First-principles data

Ag$_2$Rb$_2$SeTe (#187) / r²SCAN+rVV10 / theoretical largest gap near E$_F$ 0.291 eV / theoretical ε(lowest unoccupied) − ε(highest occupied) 0.291 eV
Hf$_3$S$_5$Te (#157) / HSE06+D3(BJ) / theoretical largest gap near E$_F$ 1.503 eV / theoretical ε(lowest unoccupied) − ε(highest occupied) 1.503 eV
MgS$_5$TeZn$_5$ (#156), neutral $\mathrm{Zn_{Mg}}$ defect, supercell of 48 atoms / DD-r²SCANH / theoretical largest gap near E$_F$ 1.728 eV / theoretical ε(lowest unoccupied) − ε(highest occupied) 1.728 eV
IrKS$_2$ (#166) / SCAN0 / theoretical largest gap near E$_F$ 3.327 eV / theoretical ε(lowest unoccupied) − ε(highest occupied) 3.327 eV